Compound & Symmetry & Theory & Result \\
\hline
NiHPO4·3H2O & P1 & PBEsol & frontier d-band width W 0.46 eV; maximum hopping amplitude t_max of the frontier d bands 0.082 eV; spread of the on-site energies of the frontier d orbitals 0.01 eV \\
HfLuO₃F & P2₁, No. 4 & HSE06 & net magnetization 0.0 μ_B/atom \\